| Compound | Space group | Case | Functional | Remark | Result |
|---|---|---|---|---|---|
| PF₃* on Ir(111) | - | 1.03 nm² cell | optB88-vdW//rev-vdW-DF2 | at best metastable in rev-vdW-DF2; a forced packing, past saturation | average adsorption energy per adsorbate at a coverage of 7.8 nm⁻² (negative if bound) -0.24 eV |
| wurtzite GaN with Sc on 20.8% of the cation sites | - | stress-free, one quasi-random Ga38Sc10N48 cell | HSE06 | not checked against measurements | √(C_33^D/ρ) 7.55 km/s |
| single Mo atom on freestanding InSe monolayer with one Se vacancy in the top Se layer | - | - | HSE06+rVV10 on r2SCAN+rVV10 geometries | the same calculation in r2SCAN+rVV10 missed its lab check | depth of the deepest binding site below the free-atom energy (positive if bound) 4.49 eV; energy of the lowest-energy site referenced to the adatom on the pristine sheet -3.51 eV |
| amorphous InGaZnO4 | - | O atom (of a hydroxyl; neighbours In at 2.13 Å (which has 5 O), In at 2.19 Å (6 O); H at 0.979 Å; 0.98 Å from the defect) at interstitial H (charge +1; as a hydroxyl; nearest metals Zn at 2.3 Å, In at 2.5 Å, In at 2.6 Å, Ga at 2.8 Å and Zn at 3.0 Å) | LAK on r2SCAN geometries | such values missed their lab check; a learned potential made the glass; the sign means little, as η is near 1 | electric quadrupole coupling constant C_Q of the O-17 nucleus -6.32 MHz; electric field gradient asymmetry parameter 0.87 |
| amorphous GeS2 | - | reaction Ge-S + HF → Ge-F + H-S of one molecule with one Ge-S bond, mean over 3 typical bonds | rev-vdW-DF2 on r2SCAN+rVV10 geometries | barely checked against measurements; a learned potential made the glass; probably about 0.2 eV too low, to judge by coupled cluster on molecules | energy of the transition state with respect to the separated reactants (free molecule and glass) 0.89 eV; transition-state energy above the molecule's lowest state beside the bond 0.94 eV |
| gaseous CuCp(NMe3)⁻ | - | doublet, in loosely held pieces, anion of: (cyclopentadienyl)(trimethylamine)copper | ωB97X-D3(BJ) | the ion is at best metastable | shortest d(Cu–C) 2.421 Å; Cu–N interatomic distance 6.480 Å |
| the gas-phase dissociation TeOBr2⁺ → TeBr2 + O⁺ | - | - | ωB97M-V//ωB97X-D3(BJ) | not checked against measurements | E_diss at 0 K 7.29 eV |
| Ta(NMe2)5 adsorbed on bare monoclinic ZrO2(-111) | - | coverage 0.75 per nm², intact | ωB97M-V//r2SCAN+rVV10 | not checked against measurements; partly dissociated, with a bond stretched by over 18% | adsorption energy (negative if bound) -2.74 eV |
| the gas-phase dissociative ionization e⁻ + Ti(C5Me5)(OMe)3 → Ti(C5Me5)(OMe)2 + OCH3⁺ (rearranged) + 2 e⁻ | - | - | ωB97M-V//ωB97X-D3(BJ) | not checked against measurements | thermochemical onset at 0 K 10.68 eV |
| D023 Al3Zr(114) / 4 atomic planes of hcp Ru(0001) / D023 Al3Zr(114) junction | - | listed from the bottom up, matched at 2:18:2 surface cells, strained by up to 3%, close-packed rows parallel, the two leads aligned | r2SCAN | an idealized interface; a lower structure may exist | interlayer spacing (between the lower Al3Zr and the Ru) 2.17 Å; shortest Al–Ru distance across the interface between the lower Al₃Zr and the Ru layer 2.52 Å; shortest Zr–Ru distance across the interface between the lower Al₃Zr and the Ru layer 2.69 Å |
| MoSi₂ | I4/mmm | freestanding NW (wire axis ∥ [100], D = 1.65 nm), 51 atoms per repeat, as Mo17Si34, 300 K, current along the wire | PBEsol on rescaled r2SCAN geometries | not checked against measurements; functionals differ widely on its moments; its moments gain little, and may vanish with more k-points; the k-mesh may miscount a channel | ballistic conductance 8.88 G₀; specific ballistic conductance G_b/A 0.325 ×10¹⁵ S/m²; bulk-normalized ballistic conductance per area 2.76; CRTA conductivity divided by the bulk value at identical τ 1.20 |
| a free-standing (112) film of 8 cation layers cut from anatase (I41/amd) TiO2 | - | bare | LDA on r2SCAN+rVV10 geometries | not checked against measurements | γ_surf (mean of both faces) 1.1 J/m²; magnitude of the vacuum-level offset between the two faces 0.02 eV |
| Co at the Ru(0001)/Si-terminated 3C-SiC(111) coincidence interface | - | one solute atom per 0.76 nm², matched at 4:3 surface cells, rotated by 30°, SiC strained by 1.4% and 1.4% | RPBE | the same calculation in r2SCAN missed its lab check; an idealized interface, with no sites tried inside the SiC | free-surface minus interface segregation energy per solute atom (Rice-Wang, negative = embrittling), with the solute on the Ru fracture surface 0.00 eV |
| Pbcn-phase Hf₀.₇₅Zr₀.₂₅O₂ | - | stress-free, one quasi-random Hf24Zr8O64 cell | r2SCAN+rVV10 | - | shortest edge length of the pseudo-cubic unit cell 4.924 Å; pseudocubic lattice parameter b_pc, with a_pc ≤ b_pc ≤ c_pc 5.206 Å; longest pseudocubic lattice parameter 5.708 Å |
| wurtzite Al0.83Sc0.17N with Gd on 16.7% of the cation sites | - | stress-free, one quasi-random Al32Sc8Gd8N48 cell, lowest unconstrained path found for polarization reversal in 48 formula units | HSE06 on r2SCAN+rVV10 geometries | 4f levels left out | computed E_g (at the transition state) 3.9 eV |
| dissociative ionization of gas-phase NbO(NH₂)₂ by electron impact to give Nb(NH₂)₂⁺ + O + 2e⁻ | - | - | ωB97M-V//ωB97X-D3(BJ) | not checked against measurements | thermochemical onset at 0 K 14.06 eV |
| Yb-substituted GaN in the zinc blende structure, with an Yb cation site fraction of 25% | - | stress-free, one quasi-random Ga36Yb12N48 cell | r2SCAN+rVV10 | - | effective coordination number of Ga 4.0; mean Ga bond length 1.965 Å; effective coordination number of Yb 4.0; mean Yb bond length 2.173 Å; effective coordination number of N 3.8; mean N bond length 1.996 Å |
| tetragonal (P42/nmc) Hf₀.₅Zr₀.₅O₂:Gd with Gd at a cation-site fraction of 6.25% and compensating V_O at an O-site fraction of 1.56% | - | clamped to the polar phase's (001) plane at -2% biaxial strain, in its own lowest orientation, one quasi-random Hf15Zr15Gd2O63 cell | r2SCAN | not checked against measurements; the tetragonal cell has distorted in this method | shortest edge length of the pseudo-cubic unit cell 4.969 Å; pseudocubic lattice parameter b_pc, with a_pc ≤ b_pc ≤ c_pc 5.178 Å; longest pseudocubic lattice parameter 5.240 Å |
| Ir interstitial in a-Pd₈₀Si₂₀ | - | relaxed from the largest voids, mean over sites | r2SCAN | a learned potential made the glass | Ir Bader charge in the transition state for the lowest-barrier migration hop -0.85 e; Bader volume of Ir at the transition state of the easiest hop 18.9 Å³; magnetic moment of Ir at the saddle point of the lowest-barrier hop 0.0 μB; closest-atom distance from Ir at the transition state of the lowest-barrier diffusion hop 2.27 Å |
| N-decorated O vacancy near the interface of amorphous Al₂O₃ on amorphous InGaZnO₄ | - | 6.4 Å into the amorphous InGaZnO4 from interface 1 | HSE06 | one site in one model; the passivant doesn't stay bonded at the defect | net magnetic moment (spin only) in charge state +4 1 μB; shortest bond length of the N atom, to O, charge state +4 1.133 Å; net atomic charge on the N atom from IAO population analysis, charge state +4 0.12 e; peak single-atom spin from Hirshfeld population analysis, on N, in the +4 charge state 0.52 μB |
| gas-phase dissociative attachment (e + NiCl(OH) → OH⁻ + NiCl) | - | - | r2SCAN-D4//ωB97X-D3(BJ) | not checked against measurements | thermochemical onset at 0 K 2.48 eV |
| an isolated pair of neutral Ne and Y atoms | - | lowest electronic state found | scalar-relativistic r2SCAN | - | E(HOMO) at a distance of 1.8 Å -2.99 eV; E(HOMO) at a distance of 2 Å -3.10 eV; E(HOMO) at a distance of 2.2 Å -2.85 eV; E(HOMO) at a distance of 2.4 Å -2.97 eV; E(HOMO) at a distance of 2.6 Å -3.06 eV; E(HOMO) at a distance of 2.8 Å -3.11 eV |
| TiO₂ in the rutile structure with In on 1 of the Ti sites and F on 1 of the O sites in 8 formula units | - | lowest arrangement found, stress-free, space group Cm, the ideal rutile cell's axes a ≤ b | PBEsol on r2SCAN+rVV10 geometries | not checked against measurements | average Born effective charge of Ti along the a axis 5.89 e; site-averaged b-axis Born effective charge of titanium 5.89 e; average Born effective charge of Ti along the c axis 6.85 e; average Born effective charge of In along the a axis 3.70 e; site-averaged b-axis Born effective charge of indium 3.70 e; average Born effective charge of In along the c axis 4.12 e |
| the gas-phase reaction AlBr3(NH2Me) → AlBr3 + MeNH2 | - | - | a collision-limit estimate on ωB97M-V//PBE0-D3(BJ) | not checked against measurements | upper bound on log10(k∞/s⁻¹) at 200 °C -0.5; upper bound on log10(k∞/s⁻¹) at 300 °C 2.8; upper bound on log10(k∞/s⁻¹) at 400 °C 5.1 |